Calculated properties

[DFT (r2SCAN)] interface-adjacent O vacancy for o-HfO2(100) on a-SiO2, 3.0 Å into the orthorhombic HfO2 from interface 1, at a site bonded to 4 Hf (remark: one site in one model; the same calculation in HSE06 missed its lab check): effective correlation energy U (charge +1) = 0.13 eV, effective correlation energy U (charge 0) = 1.16 eV, effective correlation energy U (charge -1) = -0.09 eV
[CCSD(T)//ωB97X-D3(BJ)] gas-phase ion-pair formation e⁻ + Si(nBu)Cl3 → SiCl3⁻ + nBu⁺ (rearranged) + e⁻ (remark: not checked against measurements): thermochemical threshold energy at 0 K = 8.18 eV